DFT results

Task: estimate the PBEsol result for FeCoAs2(100) surface (space group Pmn21, no. 31) (5.1 Å thin film) (remark: doubtful).
Answer: mean distance to the nearest neighbour 2.251 Å, distance between the film's outermost nuclei 3.560 Å and shortest distance between two atoms 2.226 Å